Simulation summary

| compound | case | functional | remark | core-electron binding energy shift ΔCEBE of O 1s from the O mean in the defect-free film [eV] |
|---|---|---|---|---|
| a-InGaZnO₄ (cooling rate 3 K/ps) | O atom (neighbours In at 2.19 Å (which has 4 O), In at 2.20 Å (5 O), In at 2.22 Å (5 O), In at 2.30 Å (6 O); 2.65 Å from the defect) at an O vacancy holding one H (charge +1; as H on metal; the missing O was bonded to 2 In and 1 Zn; nearest metals Zn at 1.8 Å, In at 2.1 Å, In at 2.1 Å, Ga at 3.3 Å and Zn at 3.5 Å) | HSE06 ΔSCF on r²SCAN geometries | not checked against measurements; a learned potential made the glass; without the cell's charged background, about 0.2 eV higher per unit of positive charge | 0.12 |